{"compound": "monoclinic HfO2", "space_group": "P21/c, #14", "system": "F_O–Sc_Hf, charge -1, spin 1/2, on the O site with 3 Hf at a mean 2.08 Å, about C1 symmetry, nucleus: O with 4 Hf at 2.12 to 2.28 Å, 2.13 Å from the atom with the most spin", "method": "r2SCAN on HSE06 geometries", "quadrupole coupling eQVzz/h of ¹⁷O [MHz]": 0.34, "net spin on the atom (in its Voronoi cell) [electrons]": 0.084}